Ti₂Mo₂CN (Cmmm) | DFT-PBEsol | mean atomic volume: 12.2 Å3/atom